SiH3N(CH3)2 adsorbed on Si-terminated PtSi(011) (axes b < a < c) precovered with 3.8 N(CH3)2 per nm², simulation cell of 1.58 nm² in the surface plane | rev-vdW-DF2 | shortest adsorbate-to-substrate N–Si bond distance 2.02 Å | longest intra-adsorbate C-N bond length 1.50 Å | N-Si bond length of the adsorbed species 1.82 Å | longest intra-adsorbate Si-H bond length 1.50 Å